| Formula | Symmetry | System | Functional | Remark | Result |
|---|---|---|---|---|---|
| Ti3NbZn2 | P4/mmm, #123 | - | PET-OMat-S (machine-learned potential) | without LO-TO splitting | ω_max(Γ) 248 cm-1 |
| Al3As3Si3Se2S | P31m, #157 | - | HSE06+D3 | - | highest Γ-point phonon frequency of the simulation cell 509.9 cm-1; mixing enthalpy with respect to P3m1 AlAsSiS and P3m1 AlAsSiSe -1.881 meV/atom |
| YBiCu2O4 | P-6m2, #187 | periodic 2/2 multilayer | HSE06 | - | formation energy per atom -1.7 eV per atom |
| K3TeF | Pm-3m, #221 | - | r2SCAN | - | minimum optical phonon frequency ω_min at the Γ point (imaginary modes negative) 82.49 cm-1; lattice thermal conductivity at 300 K, averaged over x, y and z 1.092 W/m·K; mean κ_lat of the monoisotopic crystal at T = 300 K 1.098 W/m·K |
| BaPtZnAl2 | I4mm, #107 | - | r2SCAN | - | density of states within about 0.2 eV of the Fermi energy 0.621 states/eV per atom; directionally averaged bare plasma frequency 4.940 eV; ab-plane unscreened plasma frequency 5.407 eV; Drude ħω_p (c-axis component) 3.841 eV; direction-averaged ρλ 11.61 10⁻¹⁶ Ω m²; in-plane ρλ product 9.623 10⁻¹⁶ Ω m² |
| BiTeS | C2/m, #12 | under uniaxial strain of +1.2% in the [010] direction | PET-OMAD-S (machine-learned potential) | - | energy relative to the unstrained structure 0.642 meV/atom; uniaxial stress σ (positive in tension) 0.543 GPa |
| Cr3WSb8 | P422, #89 | -3.6% biaxial strain in (110), no Poisson relaxation | optB88-vdW | - | density of states within about 0.4 eV of the Fermi energy 0.586 states/eV per atom; spin polarisation in the vicinity of the Fermi level 30.94 %; maximum site-projected spin moment 2.889 μ_B |
| Pb5S3Se2 | R-3m, #166 | - | SevenNet-l3i5 (machine-learned potential) | - | incompressibility 50 GPa |